Compound & Space group & Method & Result \\
\hline
O4 Sb1 V1 & P2$_1$/c & r2SCAN shifted to the HSE06 gap & refractive index at 589 nm in a direction 9° from the a axis 2.19; RI at 589 nm (along b) 2.26; refractive index at 589 nm for light polarized nearly perpendicular to the ab plane 2.41 \\
Rb4 Sb2 Zn1 & R$\bar{3}$m & r2SCAN+rVV10 shifted to the HSE06 gap & ordinary refractive index at 589 nm 2.58; index of refraction for c-polarized light (589 nm) 3.52 \\